Calculated properties

Within r2SCAN, Rh₃La₂As [#166] is found to have a volume of 19 Å³ per atom.
CoZnRb₂F₆ [#225] was studied in r²SCAN+U, where its electron density of states mass equals 34 m_e, its effective density of conduction states at 300 K equals 4.9e+21 per cm³, its distance to the next conduction band of its spin equals 0.49 eV, its hole mass equals 31 m_e, its hole density of states mass equals 17 m_e and its effective density of valence states at 300 K equals 1.7e+21 per cm³.
Sn₃Ga₂In [#224] was studied in r2SCAN, where its mean Bader basin volume (In) equals 27.2 Å³, its mean Bader basin volume (Ga) equals 20.8 Å³ and its mean Bader basin volume (Sn) equals 29.9 Å³.
Within r2SCAN, AlPtHf [#190] is found to have a states at the Fermi level per eV per atom of its element (Hf 5d) of 0.90, a states at the Fermi level per eV per atom of its element (Pt 5d) of 0.22 and a states at the Fermi level per eV per atom of its element (Al 3p) of 0.33.